Simulation summary

Calculations on BAsO3 (P21/c) with r2SCAN and r2SCAN+rVV10 yield a highest LO frequency of the IR-active modes of 1414 cm⁻¹.

Calculations on ScVO2(SeO3)2 (P21/c) with r2SCAN yield a highest LO frequency of the IR-active modes of 990 cm⁻¹.

Calculations on schoenite (K$_{2}$Mg(SO$_{4}$)$_{2}$·6H$_{2}$O) with r2SCAN yield a highest LO frequency of the IR-active modes of 3528 cm⁻¹.

With PBEsol+U, we obtain for CrMnO$_{12}$V$_{4}$ (No. 1) a highest LO frequency of the IR-active modes of 968 cm⁻¹.

With r2SCAN, we obtain for H$_{3}$LiO$_{5}$S (No. 33) a highest LO frequency of the IR-active modes of 3019 cm⁻¹.

With r2SCAN, we obtain for bismuth copper oxysulfide (No. 129) a highest LO frequency of the IR-active modes of 517 cm⁻¹.

With r2SCAN and PBEsol, we obtain for GdBi2O4I (P4/mmm) a highest LO frequency of the IR-active modes of 499 cm⁻¹.

Calculations on O$_{9}$Sc$_{2}$Ti$_{4}$ (No. 9) with r2SCAN+U and HSE06 yield a highest LO frequency of the IR-active modes of 735 cm⁻¹.

Calculations on TlFeO3 (Pnma) with r2SCAN+U and HSE06 yield a highest LO frequency of the IR-active modes of 618 cm⁻¹.

With r2SCAN+U and HSE06, we obtain for CaCrLaO$_{6}$Sn (No. 7) a highest LO frequency of the IR-active modes of 718 cm⁻¹.

Calculations on BiSbTe$_{3}$ (No. 160) with r2SCAN and r2SCAN+rVV10 yield a highest LO frequency of the IR-active modes of 166 cm⁻¹.

Calculations on B$_{3}$Ba$_{4}$N$_{6}$Na (No. 229) with r2SCAN yield a highest LO frequency of the IR-active modes of 1687 cm⁻¹.

With r2SCAN, we obtain for Ba2HfTiO6 (P4mm) a highest LO frequency of the IR-active modes of 761 cm⁻¹.

Calculations on rubidium telluride (No. 194) with r2SCAN and r2SCAN+rVV10 yield a highest LO frequency of the IR-active modes of 130 cm⁻¹.

Calculations on AlMgO$_{5}$P (No. 14) with r2SCAN yield a highest LO frequency of the IR-active modes of 1221 cm⁻¹.

With r2SCAN, we obtain for alpha-lithium metaaluminate a highest LO frequency of the IR-active modes of 856 cm⁻¹.